HfO2(001) (monoclinic, hydroxylated, bridging OH at 7.6 nm⁻²), N atom (bonded to 2 C and Hf, and to Hf of the surface) of intact adsorbed HfCp(NMe2)3, surface coverage 0.95 nm⁻²
functional: PBEsol ΔSCF on r2SCAN+rVV10 geometries
remark: not checked against measurements; partly dissociated, with a bond stretched by over 18%; at best metastable, as a reacted form is lower
core-level N 1s binding-energy shift (relative to N bonded to 2 C and Hf in gaseous HfCp(NMe2)3, a mean over 3 such atoms): -0.35 eV